bare amorphous HfO2 substrate, reaction [C4H9S]* + Hf(NMe2)4 → NMe2* + [C4H9S]Hf(NMe2)3 (Hf(NMe2)4 = tetrakis(dimethylamido)hafnium) at a full inhibitor layer of butanethiol (bound by BuSH → C4H9S* + H*; 0.8 per nm²), surface cell area 1.19 nm² by HSE06-D3(BJ)//r2SCAN+rVV10 (remark: not checked against measurements; in the adsorbed product the ligand only bridges to the surface; one patch of a glass that a learned potential made) -> reaction energy (from the separated reactants to the adsorbed products) -1.33 eV